Q: What does PET-OMat-S (machine-learned potential) give for Pd2Pt4Ge3 [#38]?
A: The min. optical phonon freq. at Γ (imag. as negative) is 34.67 cm-1.